Computed values

r2SCAN predicts that rhombohedral MgIr₂Zn₆ (space group R-3m, No. 166) has an absorption of a small sphere in water (400 to 700 nm) of 14 μm²/μm³ and an absorption of a small sphere in water (700 to 1350 nm) of 6.3 μm²/μm³.
r2SCAN predicts that tetragonal La₂AgZn₄In₃ (space group P-4m2, No. 115) has a formation energy of -0.4 eV/atom.
r2SCAN gives NaTl2PuF6 (space group C2/m) an effective density of valence states at 300 K of 5.2e+20 per cm³ and a distance to the next valence band of its spin of 0.20 eV.
r2SCAN gives orthorhombic Ba₂MgAgZn₂ (space group Ibam, No. 72) a site moments (Ba) of 0.04 μB.